First-principles data

ScPd6Zn (No. 123) by r2SCAN meta-GGA → magnitude of C_Q(Zn) 1.57 MHz, position of the highest-frequency peak in the zinc NQR spectrum 0.472 MHz
BaZn6Ga12 (No. 166) by r2SCAN meta-GGA → magnitude of C_Q(Zn) 7.02 MHz, position of the highest-frequency peak in the zinc NQR spectrum 1.90 MHz